Calculated properties

Compound; System; Theory; Remark; Result
bare Ru(0001); "reaction Ta(NMe2)5 → Ta(NMe2)4* + NMe2* (Ta(NMe2)5 = pentakis(dimethylamido)tantalum) at a full inhibitor layer of acetic acid (bound by AcOH → C2H3O2* + ½ H2; 7.6 per nm²), less one molecule per cell,, 1.57 nm² cell, gas at 10 Pa"; transition-state theory on rev-vdW-DF2//r²SCAN+rVV10; "not checked against measurements; a surface atom is drawn up, over an unknown barrier; from a constrained structure, not a true saddle; with estimated vibrations"; log10(k/s⁻¹) from the adsorbed state at 250 °C -57.9
wurtzite CoO(0001) with 5.7 bridging OH per nm² (a model of cobalt's native oxide) versus methylated amorphous SiO2 (a model of SiOCH), with 2.8 Si-CH3 and 1.4 OH per nm²; initial uptake of tricarbonyl(2,3-dimethylbutadiene)ruthenium with no inhibitor, precursor at 10 Pa; transition-state theory on optB88-vdW//r²SCAN+rVV10 (no better than guessing on published processes); "r2SCAN+rVV10 missed its lab check on sticking probabilities; first steps on ideal surfaces, not a film's selectivity; one patch of a glass that a learned potential made; the limits are for a further step that takes 1 s or no time; the slab may have a lower form; this approach missed its lab check on selectivity; this method nearly closes the oxide's gap; uptake on SiOCH may be too low; uptake on oxidised Co may be too low"; "lower bound of log10 of the oxidized-Co-to-SiOCH uptake-rate ratio at 250 °C 0.3; lower bound of log10 of the oxidized-Co-to-SiOCH uptake-rate ratio at 350 °C 0.4; upper estimate of the log10 relative uptake rate, surface-oxidized Co versus SiOCH, at 250 °C 2.2; upper estimate of the log10 relative uptake rate, surface-oxidized Co versus SiOCH, at 350 °C 2.9"
ZrO2 in the antipolar Pbca structure, dual-substituted on the cation sublattice with 3.12% La and 3.12% Ta; stress-free, one quasi-random Zr30LaTaO64 cell; HSE06 on r²SCAN+rVV10 geometries; not checked against measurements; "E_HOMO − E_HOMO(polar Pca2_1 phase), anion-aligned -0.06 eV; conduction band minimum relative to that of the polar Pca21 phase (aligned at the anions) -0.11 eV"
gas-phase dissociative electron attachment e⁻ + TiCpMe2 → TiMe2 + Cp⁻; -; PBE0-D3(BJ)//ωB97X-D3(BJ); not checked against measurements; reaction threshold energy from thermochemistry at 0 K 2.31 eV
first Si-N cleavage intermediate (silicon nitride cluster model Si(NH2)2F-NHSiH3, etchant H2SO4, aqueous); "3 further explicit waters, etchant at 1 mol/L, its parts already together, associative path; at this point: adduct"; B3LYP-D4/C-PCM; -; "Si–N(leaving group) distance 1.707 Å; interatomic distance between Si and O in the new bond 1.882 Å; entering group–reaction centre–leaving group bond angle 90 degrees"
BF3 adsorbate on a clean RuAl(110) substrate; coverage 1.00 per nm², intact; r²SCAN+rVV10; -; "Bader charge on the adsorbate (net, positive for electron loss) -0.70 e; work function change upon adsorption 0.27 eV"
glassy InGaZnO4; Ga atom (bonded to 4 O at 1.83 to 1.86 Å), defect-free, quenched sample 5; r2SCAN meta-GGA; "such values missed their lab check; a learned potential made the glass"; "⁷¹Ga C_Q -9.0 MHz; quadrupolar asymmetry 0.81"
amorphous phase of In-Ga-Zn-O with 2:1:1 cation stoichiometry; "O atom (bonded to 2 In and 1 Ga; 2.40 Å from the defect) at interstitial H (charge +1; as a hydroxyl; nearest metals Zn at 2.5 Å, In at 2.7 Å, In at 2.8 Å, In at 3.2 Å and In at 3.2 Å)"; r2SCAN meta-GGA; "such values missed their lab check; a learned potential made the glass"; "¹⁷O C_Q 3.95 MHz; quadrupolar asymmetry 0.38"
CH2* → CH* + H* on Ir(111) precovered with 5.8 I/nm²; 1.03 nm² cell; harmonic transition-state theory on r²SCAN+rVV10//rev-vdW-DF2; "the same calculation in rev-vdW-DF2 missed its lab check on clean surfaces' barriers; an adsorbed state may be short-lived; the saddle is mainly another motion than the bond's breaking"; "log10 of the forward rate coefficient in s⁻¹ at 200 °C 12.3; log10 of the forward rate coefficient in s⁻¹ at 300 °C 12.5; log10 of the forward rate coefficient in s⁻¹ at 400 °C 12.5"
gaseous In(tBu)2; name: bis(tert-butyl)indium; r²SCAN-D4//ωB97X-D3(BJ); not checked against measurements; "vertical ionisation energy (VIE) 6.20 eV; adiabatic ionization energy (AIE) 5.54 eV; vertical first electron affinity 0.90 eV; adiabatic electron affinity 1.34 eV; VDE of the anion 1.52 eV"
NO adsorbed at the (011) face of IrSi with Si termination (axis convention b < a < c); -; detailed balance with unit sticking on rev-vdW-DF2; this method missed its lab check on binding energies; "log10 k_des (s⁻¹) at 200 °C 0.6; log10 k_des (s⁻¹) at 300 °C 3.5; log10 k_des (s⁻¹) at 400 °C 5.5"
amorphous Si3N4 with 4.3 NH2 and 4.3 NH per 100 Å² of surface; "tricarbonyl(1,3-cyclohexadiene)ruthenium adsorbed on a full inhibitor layer of acetylacetone (enol) (bound by Hacac + NH2* → C5H7O2* + NH3; 3.4 per nm²), less one molecule per cell,, 1.16 nm² cell"; HSE06-D3(BJ)//r²SCAN+rVV10; "not checked against measurements; one patch of a glass that a learned potential made; the slab has a lower form"; ΔE_ads for the molecularly adsorbed state (negative = stable) -0.76 eV
bare Mo(110); "reaction MoCl5 → MoCl4* + Cl* at a full inhibitor layer of benzaldehyde (bound by benzaldehyde → C7H5O* + ½ H2; 2.0 per nm²), less one molecule per cell,, 1.54 nm² cell, gas at 10 Pa"; transition-state theory on optB88-vdW//r²SCAN+rVV10; "not checked against measurements; an upper limit; other bonds change too; with estimated vibrations"; "common logarithm of the net per-site reaction rate in s⁻¹ at 250 °C, competition from other reactions ignored 4.1; common logarithm of the net per-site reaction rate in s⁻¹ at 400 °C, competition from other reactions ignored 4.1; common logarithm of the net per-site reaction rate in s⁻¹ at 550 °C, competition from other reactions ignored 4.0"
porous OSG low-k dielectric (SiCOH) with Si:CH3 = 3:2 (represented by Si27C18O45H54); reaction Si-O + NH3 → Si-NH2 + H-O of one molecule with one Si-O bond, at one 1.63 Å bond picked for a low product, with the attacked Si bonded to 3 O and 1 C, and the leaving O to 2 Si at an angle of 138° to the bond, at the transition state; r²SCAN+rVV10; the glass is a bond-switching model; "magnitude of the imaginary frequency with all other glass atoms fixed 38 1/cm; leaving-group distance d(Si–O_lg) at the attacked Si 2.28 Å; distance of the molecule's nitrogen atom from the attacked silicon atom 1.87 Å; internuclear distance r from the transferred H to the N of the attacking molecule 1.07 Å; interatomic distance between the departing O and the migrating H 1.58 Å"
Ga–Sc co-doped polar o-phase Hf0.5Zr0.5O2 (Pca2_1) with Ga on 6.25% and Sc on 6.25% of cation sites, compensated by vacancies on 3.12% of O sites; stress-free, one quasi-random Hf14Zr14Ga2Sc2O62 cell; r²SCAN+rVV10; "not checked against measurements; a more distorted form of the stress-free polar phase is lower"; ε∞ (mean) 4.77
CH3CCH* → CH3C* + CH* on Si-terminated Mo3Si(110); -; harmonic transition-state theory on rev-vdW-DF2; this method missed its lab check on barriers; "log10 of the forward rate coefficient in s⁻¹ at 200 °C 2.8; log10 of the forward rate coefficient in s⁻¹ at 300 °C 4.6; log10 of the forward rate coefficient in s⁻¹ at 400 °C 6.0; 300 °C reverse rate constant per site at unit coverages, log10(k/s⁻¹) 7.7; reactive sticking coefficient at 300 °C (log10) 0.0"